DFT results

When Cl on O's site next to Ta on Zr's site in monoclinic ZrO2 (P21/c) (charge +1, spin 1/2, on the O site with 3 Zr at a mean 2.09 Å, about C1 symmetry, nucleus: Zr with 7 O at 2.04 to 2.25 Å, 3.34 Å from the atom with the most spin) is calculated with DD-PBE0 on HSE06 geometries (remark: hardly checked against measurements for such a metal; the isotropic part lacks core polarization), the Zr-91 spin-dipolar hyperfine constant A_dip (A∥ = A_iso + 2A_dip) is 0.53 MHz.